Relaxed structures from a DFT study of an O vacancy holding one H in amorphous In-Hf-Zn oxide (In:Hf:Zn = 3:1:2)

They can include metastable forms and reference structures, such as a clean host or a free molecule. Learned potentials proposed many of the starting structures, and made any amorphous part.

A periodic cell (HHf10In30O84Zn20, charge +1), relaxed in HSE06:
145
Lattice="12.2939 0 0 0 12.2939 0 0 0 12.2939" pbc="T T T"
In 11.581 1.878 0.098
O 10.131 3.339 0.088
Zn 3.862 5.633 0.05
Zn 2.286 8.081 0.112
O 3.893 9.185 0.142
H 5.296 11.242 0.122
In 5.279 2.041 0.203
O 3.192 1.359 0.393
Zn 8.923 8.46 0.383
In 3.163 11.298 0.442
O 8.214 5.363 0.516
O 2.15 4.426 0.646
O 11.51 6.731 0.574
O 5.192 4.13 0.715
Zn 11.928 10.751 1.029
In 6.792 11.344 1.143
O 7.266 9.162 1.2
In 8.449 3.439 1.303
In 5.607 7.849 1.541
O 11.251 0.3 1.572
Zn 2.247 2.638 1.58
Zn 9.318 0.179 1.699
O 5.718 0.829 1.824
O 1.447 7.694 1.831
O 0.16 2.66 1.903
O 3.99 6.382 1.9
O 9.552 7.776 2.322
O 8.487 1.758 2.358
In 2.083 5.626 2.424
Hf 11.639 7.559 2.406
O 2.812 10.722 2.407
O 11.826 9.55 2.512
In 5.221 4.751 2.758
O 6.682 6.39 2.788
O 8.179 11.261 2.754
O 3.12 3.828 3.049
Zn 11.437 4.043 3.046
Zn 8.633 6.149 3.04
O 9.497 4.337 3.087
In 2.822 8.609 3.14
Zn 8.387 9.318 3.071
O 0.097 5.705 3.273
Hf 12.052 1.175 3.362
O 4.855 8.617 3.396
O 2.015 1.228 3.498
Zn 5.519 1.532 3.542
O 6.623 3.259 3.881
O 0.331 11.733 4.099
Hf 2.532 11.687 4.157
O 10.3 1.053 4.319
In 8.647 2.524 4.267
O 2.367 6.811 4.267
O 0.009 2.907 4.535
O 11.79 7.877 4.522
Hf 11.802 9.94 4.533
O 4.623 11.806 4.522
O 1.703 9.67 4.573
O 9.789 10.093 4.63
Zn 8.894 11.873 4.599
O 7.126 9.048 4.698
In 2.497 2.886 4.766
O 5.037 5.288 4.758
In 6.314 7.052 4.825
Zn 5.358 10.003 4.784
O 8.435 6.704 5.037
O 4.535 2.117 5.187
Hf 0.622 6.405 5.381
O 7.733 0.863 5.555
Zn 3.574 6.203 5.687
In 5.838 3.693 5.912
O 2.035 4.831 5.976
O 9.368 3.31 6.115
In 8.678 8.963 6.124
O 3.914 9.369 6.167
O 2.254 11.599 6.207
In 5.546 0.413 6.285
In 11.427 2.77 6.394
O 11.457 5.358 6.369
In 9.237 5.467 6.422
O 1.778 2.226 6.594
O 5.112 7.02 6.647
Hf 2.014 9.582 6.645
O 12.122 10.102 6.615
O 1.402 7.594 6.798
O 6.185 10.853 6.966
O 7.083 4.924 7.108
O 9.077 10.795 7.241
O 6.335 2.171 7.449
O 9.892 7.941 7.413
O 10.683 1.099 7.544
In 8.516 1.547 7.5
O 4.237 4.124 7.562
Zn 10.905 11.452 7.626
In 5.154 8.925 7.738
In 2.329 0.621 7.751
Hf 2.176 3.859 7.809
O 7.268 8.554 7.819
Zn 11.478 8.828 7.986
O 4.35 0.541 8.073
O 0.01 3.375 8.2
In 5.458 5.827 8.41
O 9.564 5.593 8.486
Hf 7.525 10.634 8.536
In 11.64 5.449 8.573
O 2.077 9.674 8.681
Zn 8.005 4.461 8.852
Hf 4.969 2.496 8.971
O 1.622 5.36 8.987
O 0.874 0.279 9.119
O 7.989 0.169 9.192
O 2.912 2.502 9.223
O 8.706 2.785 9.18
O 4.213 7.544 9.16
O 12.139 7.469 9.192
In 8.655 7.566 9.162
Zn 11.755 1.711 9.311
In 2.04 7.488 9.363
O 11.452 10.474 9.433
O 5.603 10.051 9.595
O 7.178 6.103 9.687
Zn 4.762 11.783 9.796
O 5.42 4.198 9.959
O 8.571 9.654 9.968
Hf 1.128 10.792 10.172
O 5.355 1.294 10.528
O 11.624 5.129 10.613
O 3 11.732 10.604
O 10.549 0.851 10.767
In 8.431 1.533 10.798
Zn 4.911 8.529 10.834
In 9.845 11.07 10.809
Zn 2.323 1.387 10.87
O 0.721 2.511 11.032
O 1.133 8.876 11.041
In 1.221 4.65 11.131
O 9.518 7.322 11.111
O 2.444 6.469 11.247
In 11.523 8.049 11.162
In 6.578 5.106 11.521
In 10.117 5.407 11.936
O 5.505 6.916 11.921
O 7.253 2.798 11.95
O 1.004 11.372 12.141
O 10.562 9.692 12.228
O 8.422 12.09 12.189

A periodic cell (HHf10In30O84Zn20, charge +1), relaxed in r2SCAN:
145
Lattice="12.2939 0 0 0 12.2939 0 0 0 12.2939" pbc="T T T"
Zn 3.862 5.677 0.036
Zn 2.242 8.106 0.045
In 11.611 1.772 0.087
In 5.3 2.166 0.223
O 7.404 2.261 0.206
O 3.189 1.461 0.35
O 5.235 4.314 0.382
Zn 9.046 8.414 0.366
In 3.054 11.584 0.429
O 8.199 5.242 0.454
O 11.525 6.667 0.622
O 2.143 4.445 0.654
H 4.287 9.415 0.738
In 6.621 11.142 0.932
Zn 11.975 10.695 0.956
O 7.382 9.037 1.129
O 11.164 0.131 1.494
In 8.605 3.368 1.476
Zn 2.239 2.658 1.648
Zn 9.176 0.018 1.668
In 5.855 7.641 1.65
O 1.498 7.717 1.769
O 0.16 2.541 1.909
O 4.134 6.305 1.92
O 5.395 2.395 2.276
O 9.601 7.835 2.337
O 2.666 10.786 2.308
In 2.157 5.701 2.423
Hf 11.643 7.56 2.414
O 11.883 9.556 2.479
O 9.495 1.776 2.626
In 5.278 4.478 2.694
O 7.908 11.313 2.672
O 9.733 4.535 2.857
O 6.799 6.221 2.852
O 4.824 9 2.868
Zn 11.59 4.068 2.978
Zn 8.762 6.18 3.025
Zn 8.35 9.434 3.015
O 3.005 3.912 3.093
In 2.819 8.689 3.099
Hf 11.553 1.169 3.287
O 0.174 5.756 3.322
O 2.505 1.274 3.379
Zn 4.699 1.271 3.533
O 0.299 11.894 3.956
Hf 2.44 11.725 4.084
O 7.13 3.59 4.151
O 2.424 6.93 4.255
O 4.609 11.808 4.419
In 8.663 2.315 4.499
O 0.005 2.804 4.454
O 11.798 7.952 4.534
O 1.64 9.728 4.514
Zn 5.411 9.98 4.523
Hf 11.799 10.014 4.468
O 9.751 10.062 4.534
O 7.054 8.877 4.601
O 5.03 5.179 4.694
In 2.363 2.919 4.756
O 10.372 0.916 4.923
In 6.499 6.75 4.942
O 8.617 6.714 5.053
O 4.496 2.138 5.34
Zn 9.028 11.738 5.281
Hf 0.639 6.476 5.378
Zn 3.609 6.162 5.584
O 7.722 0.813 5.737
In 5.913 3.658 5.895
O 2.031 4.869 5.952
In 8.701 8.813 6.012
O 3.93 9.401 5.952
O 2.273 11.662 6.142
In 5.585 0.433 6.25
O 9.481 3.251 6.271
In 11.525 2.52 6.397
In 9.315 5.377 6.432
O 11.502 5.466 6.366
O 5.104 7.032 6.548
O 12.148 10.165 6.55
O 1.665 2.226 6.592
Hf 2.056 9.635 6.574
O 1.464 7.656 6.808
O 6.216 10.854 6.896
O 7.119 5.039 7.05
O 9.129 10.817 7.098
O 9.963 7.953 7.386
O 6.403 2.251 7.494
O 4.243 4.193 7.582
In 5.198 8.984 7.551
In 2.411 0.648 7.727
O 10.688 1.084 7.747
In 8.549 1.653 7.683
O 7.308 8.57 7.709
Zn 10.978 11.472 7.668
Hf 2.185 3.895 7.784
Zn 11.542 8.855 7.913
O 4.433 0.555 8.07
O 0.019 3.407 8.194
In 5.458 5.893 8.329
In 11.653 5.449 8.548
O 9.559 5.574 8.52
Hf 7.575 10.649 8.464
O 2.169 9.776 8.601
Zn 7.921 4.526 8.894
Hf 5.029 2.548 8.96
O 1.673 5.372 8.985
O 0.907 0.306 9.055
O 12.196 7.487 9.102
O 4.254 7.636 9.058
In 8.736 7.595 9.115
O 8.015 0.161 9.192
O 2.947 2.531 9.181
In 2.089 7.53 9.261
Zn 11.807 1.75 9.361
O 8.612 2.865 9.396
O 11.515 10.473 9.362
O 5.677 10.113 9.534
O 7.135 6.32 9.62
O 5.71 4.216 9.839
O 8.658 9.647 9.838
Zn 4.835 11.845 9.814
Hf 1.169 10.831 10.099
O 5.405 1.379 10.545
O 11.693 5.313 10.631
O 3.035 11.833 10.557
Zn 5.096 8.591 10.674
O 10.608 0.795 10.75
Zn 2.344 1.47 10.793
In 9.933 11.002 10.797
In 8.492 1.471 10.927
O 0.713 2.538 10.992
O 1.167 8.901 10.953
In 1.261 4.667 11.12
O 9.544 7.257 11.098
In 11.602 7.882 11.118
O 2.512 6.523 11.208
In 6.605 5.377 11.447
O 5.503 7.153 11.903
In 10.127 5.319 11.952
O 0.964 11.472 12.051
O 8.492 11.902 12.129
O 3.764 9.43 12.211
O 10.679 9.572 12.162
O 10.125 3.232 12.29

A periodic cell (HHf10In30O84Zn20, charge +1), relaxed in HSE06:
145
Lattice="12.2939 0 0 0 12.2939 0 0 0 12.2939" pbc="T T T"
O 10.167 3.273 0.018
Zn 3.856 5.653 0.039
Zn 2.241 8.1 0.039
In 11.604 1.79 0.087
In 5.323 2.17 0.224
O 7.432 2.228 0.226
O 5.251 4.306 0.346
O 3.205 1.452 0.361
O 8.204 5.224 0.401
Zn 9.049 8.414 0.377
In 3.046 11.586 0.435
O 11.541 6.698 0.589
O 2.133 4.455 0.654
H 4.285 9.423 0.728
In 6.622 11.124 0.922
Zn 11.956 10.711 0.959
O 7.374 9.019 1.145
O 11.15 0.149 1.485
In 8.634 3.379 1.451
Zn 9.152 0.054 1.643
Zn 2.242 2.661 1.649
In 5.844 7.634 1.658
O 1.52 7.71 1.775
O 0.162 2.53 1.916
O 4.147 6.265 1.922
O 5.372 2.421 2.269
O 9.619 7.825 2.33
O 2.69 10.795 2.317
In 2.167 5.701 2.431
Hf 11.657 7.557 2.402
O 11.895 9.549 2.475
O 9.495 1.795 2.632
O 7.91 11.313 2.643
In 5.278 4.482 2.693
O 9.741 4.558 2.815
O 6.796 6.222 2.852
O 4.808 8.956 2.899
Zn 11.588 4.066 2.977
Zn 8.761 6.186 3.041
Zn 8.342 9.442 3.02
O 2.983 3.912 3.108
In 2.805 8.694 3.108
Hf 11.55 1.166 3.285
O 0.182 5.755 3.311
O 2.513 1.276 3.408
Zn 4.696 1.288 3.542
O 0.3 11.887 3.945
Hf 2.446 11.724 4.094
O 7.139 3.564 4.161
O 2.428 6.928 4.256
O 4.611 11.813 4.431
In 8.662 2.295 4.503
O 12.281 2.794 4.468
O 11.813 7.948 4.517
O 1.646 9.733 4.519
Zn 5.399 9.972 4.537
O 9.754 10.047 4.541
Hf 11.803 10.006 4.462
O 7.06 8.872 4.611
O 5.051 5.172 4.692
In 2.363 2.918 4.765
O 10.363 0.902 4.911
In 6.5 6.754 4.936
O 8.605 6.7 5.072
O 4.513 2.141 5.349
Zn 9.035 11.732 5.298
Hf 0.642 6.471 5.376
Zn 3.62 6.147 5.576
O 7.725 0.815 5.751
In 5.932 3.653 5.888
O 2.031 4.872 5.958
In 8.702 8.807 6.016
O 3.926 9.401 5.982
O 2.267 11.657 6.151
In 5.585 0.438 6.259
O 9.485 3.249 6.259
In 11.511 2.522 6.4
In 9.31 5.366 6.441
O 11.493 5.489 6.377
O 5.12 7.031 6.539
O 12.145 10.157 6.545
O 1.691 2.233 6.597
Hf 2.049 9.632 6.583
O 1.445 7.66 6.802
O 6.207 10.863 6.897
O 7.117 5.028 7.049
O 9.127 10.809 7.097
O 9.946 7.963 7.401
O 6.401 2.253 7.49
O 4.237 4.209 7.602
In 5.2 8.979 7.556
In 2.414 0.651 7.722
O 10.688 1.084 7.736
In 8.547 1.648 7.683
O 7.304 8.582 7.703
Zn 10.975 11.465 7.674
Hf 2.18 3.899 7.795
Zn 11.549 8.835 7.906
O 4.427 0.572 8.073
O 0.014 3.408 8.176
In 5.471 5.897 8.312
O 9.547 5.57 8.515
Hf 7.568 10.641 8.455
In 11.641 5.447 8.552
O 2.151 9.758 8.607
Zn 7.907 4.513 8.894
Hf 5.031 2.561 8.952
O 1.658 5.371 8.995
O 4.245 7.629 9.045
O 0.925 0.304 9.054
O 12.192 7.478 9.117
In 8.728 7.6 9.114
O 8.007 0.159 9.176
O 2.953 2.548 9.191
In 2.081 7.518 9.274
Zn 11.811 1.743 9.363
O 8.607 2.845 9.393
O 11.516 10.481 9.372
O 5.673 10.114 9.526
O 7.122 6.351 9.613
O 5.771 4.218 9.809
O 8.663 9.654 9.827
Zn 4.833 11.855 9.82
Hf 1.173 10.832 10.105
O 5.403 1.401 10.549
O 11.68 5.272 10.619
O 3.035 11.828 10.569
Zn 5.082 8.585 10.667
O 10.594 0.805 10.76
Zn 2.356 1.475 10.801
In 9.925 11.009 10.789
In 8.466 1.45 10.908
O 0.718 2.535 11.008
O 1.162 8.897 10.952
In 1.243 4.674 11.13
O 9.552 7.273 11.087
In 11.587 7.925 11.109
O 2.511 6.514 11.206
In 6.599 5.402 11.432
In 10.137 5.346 11.948
O 5.501 7.157 11.916
O 0.974 11.457 12.058
O 8.481 11.895 12.105
O 3.756 9.433 12.212
O 10.668 9.594 12.154

A periodic cell (HHf10In30O84Zn20, charge +1), relaxed in r2SCAN:
145
Lattice="12.2939 0 0 0 12.2939 0 0 0 12.2939" pbc="T T T"
In 11.605 1.795 0.107
Zn 2.261 8.153 0.07
O 3.873 9.279 0.056
In 5.269 2.143 0.25
O 7.363 2.138 0.315
O 5.159 4.291 0.313
Zn 8.966 8.46 0.347
O 3.218 1.356 0.404
O 8.119 5.142 0.401
In 3.246 11.353 0.444
O 2.105 4.42 0.617
O 11.549 6.668 0.634
Zn 11.987 10.673 0.951
In 6.636 11.285 1.004
O 7.291 9.147 1.106
O 11.205 0.129 1.497
In 5.622 7.845 1.458
Zn 2.245 2.627 1.625
In 8.491 3.354 1.563
Zn 9.234 0.058 1.667
O 4.004 6.356 1.819
O 1.443 7.741 1.791
O 0.176 2.547 1.912
O 5.382 2.488 2.308
O 9.546 7.892 2.296
O 9.856 4.773 2.428
In 2.058 5.7 2.365
Hf 11.592 7.562 2.429
O 2.874 10.705 2.427
In 5.163 4.589 2.545
O 11.855 9.558 2.497
O 9.575 1.846 2.646
O 6.701 6.336 2.624
O 7.971 11.389 2.723
Zn 8.642 6.211 2.917
Zn 11.56 4.066 2.96
Zn 8.365 9.479 2.988
O 2.944 3.93 3.062
In 2.818 8.627 3.134
Hf 11.596 1.156 3.299
O 0.131 5.759 3.344
O 4.879 8.573 3.318
O 2.539 1.265 3.438
Zn 4.697 1.325 3.542
O 0.359 11.876 3.939
O 7.371 3.6 4.05
Hf 2.465 11.704 4.124
O 2.386 6.866 4.268
In 8.697 2.15 4.545
O 12.238 2.813 4.454
O 1.636 9.699 4.546
O 9.77 9.988 4.529
Hf 11.816 10.012 4.478
Zn 5.385 10.054 4.525
O 4.672 11.864 4.479
O 5.083 5.18 4.583
In 6.283 7.021 4.605
O 11.778 7.947 4.553
O 7.097 9.061 4.645
In 2.399 2.942 4.767
O 10.379 0.776 4.884
O 8.462 6.696 4.976
Zn 9.012 11.642 5.226
O 4.547 2.216 5.335
Hf 0.611 6.46 5.391
Zn 3.614 6.061 5.538
O 7.718 0.706 5.784
In 6.043 3.691 5.754
O 2.012 4.847 5.957
In 8.73 8.706 5.966
O 3.921 9.441 5.964
O 2.286 11.657 6.173
In 5.58 0.465 6.3
O 9.467 3.205 6.27
O 11.451 5.412 6.343
In 11.537 2.595 6.423
In 9.22 5.353 6.366
O 5.121 7 6.453
O 1.655 2.236 6.591
Hf 2.044 9.624 6.603
O 12.161 10.17 6.57
O 1.436 7.646 6.837
O 7.128 4.952 7.066
O 9.208 10.807 7.08
O 6.096 10.896 7.165
O 9.954 7.954 7.403
In 5.239 8.907 7.449
O 6.413 2.249 7.46
O 4.204 4.239 7.596
O 10.719 1.108 7.735
In 8.566 1.646 7.728
O 7.315 8.602 7.713
Zn 11.069 11.515 7.67
In 2.378 0.659 7.755
Hf 2.164 3.901 7.812
Zn 11.518 8.877 7.953
O 4.402 0.602 8.082
O 0.013 3.41 8.234
In 5.493 5.893 8.258
Hf 7.713 10.67 8.382
O 9.509 5.575 8.453
In 11.577 5.433 8.569
O 2.147 9.75 8.631
Hf 5.011 2.6 8.909
Zn 7.919 4.511 8.91
O 1.607 5.384 8.983
O 4.256 7.717 8.995
O 0.899 0.273 9.085
O 12.113 7.458 9.129
In 8.733 7.582 9.143
O 8.106 0.142 9.232
O 2.923 2.538 9.197
In 2.018 7.531 9.247
Zn 11.827 1.739 9.384
O 8.621 2.863 9.423
O 11.514 10.467 9.373
O 7.122 6.329 9.572
O 5.732 4.231 9.79
Zn 4.859 11.978 9.835
O 8.604 9.642 9.886
O 5.837 10.248 9.935
Hf 1.186 10.806 10.156
O 5.388 1.467 10.529
H 6.508 10.237 10.639
O 3.07 11.786 10.559
O 11.584 5.223 10.667
Zn 4.752 8.529 10.744
O 10.657 0.771 10.764
In 9.924 11.019 10.788
Zn 2.374 1.424 10.867
In 8.583 1.556 11.02
O 0.733 2.504 11.013
O 1.121 8.866 10.953
In 1.198 4.664 11.1
O 2.457 6.543 11.177
O 9.497 7.229 11.153
In 11.552 7.868 11.151
In 6.578 5.364 11.401
O 5.458 7.071 11.814
In 10.113 5.27 12.134
O 1.089 11.356 12.13
Zn 3.805 5.659 12.241
O 10.649 9.588 12.165
O 8.509 11.919 12.151
O 9.99 3.106 12.263

A periodic cell (HHf10In30O84Zn20, charge +1), relaxed in HSE06:
145
Lattice="12.2939 0 0 0 12.2939 0 0 0 12.2939" pbc="T T T"
O 3.854 9.298 0.037
In 11.606 1.804 0.102
Zn 2.274 8.146 0.061
In 5.297 2.144 0.26
O 7.4 2.176 0.277
O 5.191 4.285 0.325
O 3.238 1.352 0.406
O 8.167 5.168 0.364
Zn 8.982 8.447 0.357
In 3.235 11.349 0.442
O 2.102 4.425 0.613
O 11.524 6.676 0.601
Zn 11.981 10.69 0.954
In 6.623 11.241 1.008
O 7.291 9.114 1.114
O 11.187 0.141 1.483
In 8.576 3.368 1.488
In 5.642 7.806 1.492
Zn 9.204 0.069 1.641
Zn 2.246 2.624 1.625
O 4.026 6.317 1.836
O 1.459 7.724 1.784
O 0.166 2.535 1.918
O 5.385 2.481 2.307
O 9.559 7.87 2.297
In 2.08 5.691 2.373
Hf 11.61 7.554 2.408
O 2.864 10.714 2.424
O 11.863 9.548 2.487
O 9.543 1.835 2.633
In 5.181 4.567 2.574
O 9.792 4.703 2.583
O 6.707 6.319 2.659
O 7.969 11.362 2.697
Zn 11.553 4.061 2.971
Zn 8.652 6.205 2.952
Zn 8.363 9.463 2.996
O 2.935 3.917 3.072
In 2.806 8.636 3.126
Hf 11.576 1.15 3.294
O 0.14 5.753 3.317
O 4.856 8.58 3.296
O 2.539 1.262 3.453
Zn 4.692 1.332 3.559
O 0.345 11.87 3.933
O 7.298 3.573 4.147
Hf 2.458 11.703 4.127
O 2.383 6.871 4.258
In 8.673 2.167 4.529
O 12.226 2.789 4.468
O 11.786 7.938 4.526
O 1.636 9.701 4.542
Zn 5.368 10.035 4.53
O 9.766 9.975 4.539
Hf 11.813 9.998 4.468
O 4.667 11.859 4.492
O 5.075 5.181 4.599
In 6.3 6.988 4.64
O 7.084 9.029 4.654
In 2.4 2.932 4.773
O 10.344 0.781 4.86
O 8.458 6.693 5.017
Zn 9.003 11.649 5.222
O 4.53 2.207 5.355
Hf 0.613 6.455 5.375
Zn 3.61 6.074 5.537
O 7.708 0.72 5.787
In 6.005 3.691 5.801
O 2.011 4.846 5.954
In 8.723 8.706 5.971
O 3.914 9.429 5.98
O 2.277 11.648 6.177
In 5.576 0.467 6.311
O 9.47 3.203 6.261
O 11.44 5.436 6.338
In 11.527 2.599 6.424
In 9.21 5.331 6.372
O 5.128 6.998 6.467
O 1.677 2.238 6.596
Hf 2.033 9.616 6.601
O 12.156 10.164 6.56
O 1.426 7.644 6.813
O 7.119 4.955 7.086
O 9.195 10.814 7.071
O 6.074 10.898 7.175
O 9.936 7.986 7.425
O 6.402 2.248 7.473
In 5.232 8.903 7.452
O 4.21 4.248 7.607
In 2.384 0.66 7.742
O 10.721 1.115 7.724
In 8.561 1.654 7.707
O 7.303 8.615 7.714
Zn 11.055 11.514 7.664
Hf 2.166 3.904 7.811
Zn 11.521 8.879 7.955
O 4.396 0.617 8.09
O 0.016 3.426 8.208
In 5.503 5.898 8.271
O 9.518 5.581 8.444
Hf 7.703 10.672 8.373
In 11.588 5.455 8.541
O 2.132 9.726 8.629
Hf 5.011 2.611 8.922
Zn 7.925 4.514 8.91
O 1.622 5.392 8.979
O 4.269 7.724 9.004
O 0.918 0.275 9.078
O 12.132 7.466 9.129
In 8.72 7.595 9.133
O 8.092 0.154 9.203
O 2.93 2.559 9.207
In 2.029 7.527 9.265
Zn 11.833 1.736 9.38
O 8.616 2.851 9.411
O 11.513 10.484 9.377
O 7.129 6.335 9.587
O 5.74 4.247 9.796
Zn 4.857 11.988 9.847
O 8.611 9.662 9.871
O 5.852 10.264 9.948
Hf 1.194 10.809 10.151
O 5.392 1.48 10.542
O 11.62 5.221 10.621
H 6.529 10.267 10.639
O 3.068 11.784 10.561
O 10.633 0.784 10.771
Zn 4.78 8.537 10.762
In 9.923 11.021 10.789
Zn 2.385 1.429 10.873
In 8.544 1.515 10.97
O 0.735 2.503 11.018
O 1.125 8.867 10.952
In 1.211 4.665 11.094
O 9.521 7.261 11.111
In 11.559 7.907 11.136
O 2.473 6.531 11.175
In 6.581 5.371 11.414
O 5.468 7.071 11.844
In 10.123 5.307 12.015
O 1.088 11.354 12.122
O 8.489 11.912 12.124
O 10.649 9.6 12.158
O 10.067 3.178 12.257
Zn 3.815 5.642 12.261
